Formula	Symmetry	Method	Result
rhombohedral BaGa	R-3m, #166	r2SCAN+rVV10	mean Bader basin volume (Ba) 49.1 Å³; mean Bader basin volume (Ga) 28.0 Å³
MgTi2Pd3	P4/mmm	DFT (r2SCAN)	mean Bader basin volume (Mg) 5.6 Å³; mean Bader basin volume (Ti) 10.7 Å³; mean Bader basin volume (Pd) 22.1 Å³
monoclinic Tl2CaTa2O7	C2/m, #12	r2SCAN+rVV10	mean Bader basin volume (Tl) 26.1 Å³; mean Bader basin volume (Ca) 12.2 Å³; mean Bader basin volume (Ta) 8.8 Å³; mean Bader basin volume (O) 13.4 Å³
monoclinic C18H6Ag2N14	P2_1/c, #14	r2SCAN+rVV10	mean Bader basin volume (Ag) 19.3 Å³; mean Bader basin volume (C) 9.3 Å³; mean Bader basin volume (N) 16.0 Å³; mean Bader basin volume (H) 5.9 Å³
orthorhombic C4H8N2O4	Pbca, #61	r2SCAN+rVV10	mean Bader basin volume (C) 5.5 Å³; mean Bader basin volume (H) 3.8 Å³; mean Bader basin volume (O) 16.0 Å³; mean Bader basin volume (N) 13.7 Å³
orthorhombic Ba6MgAg5	Cmmm, #65	DFT (r2SCAN)	mean Bader basin volume (Ba) 31.3 Å³; mean Bader basin volume (Mg) 36.0 Å³; mean Bader basin volume (Ag) 39.6 Å³
Sc3Zr3RhTe2	P-62m	DFT (r2SCAN)	mean Bader basin volume (Sc) 13.4 Å³; mean Bader basin volume (Zr) 20.0 Å³; mean Bader basin volume (Rh) 29.5 Å³; mean Bader basin volume (Te) 34.1 Å³
tetragonal VFe2Ir	P4/mmm, #123	DFT (r2SCAN)	mean Bader basin volume (V) 9.5 Å³; mean Bader basin volume (Fe) 11.3 Å³; mean Bader basin volume (Ir) 19.1 Å³
BaFe2In9	P6/mmm	DFT (r2SCAN)	mean Bader basin volume (Ba) 31.3 Å³; mean Bader basin volume (Fe) 15.5 Å³; mean Bader basin volume (In) 25.7 Å³
Ca2Pd5Ga4	Fmmm	DFT (r2SCAN)	mean Bader basin volume (Ca) 14.6 Å³; mean Bader basin volume (Pd) 22.2 Å³; mean Bader basin volume (Ga) 16.7 Å³
TmMoO4Br	P-1	DFT (r2SCAN)	mean Bader basin volume (Tm) 12.8 Å³; mean Bader basin volume (Mo) 10.6 Å³; mean Bader basin volume (O) 15.5 Å³; mean Bader basin volume (Br) 34.6 Å³
orthorhombic lanthanum tungsten nitride	Pmc2_1, #26	DFT (r2SCAN)	mean Bader basin volume (La) 18.0 Å³; mean Bader basin volume (W) 9.7 Å³; mean Bader basin volume (N) 12.6 Å³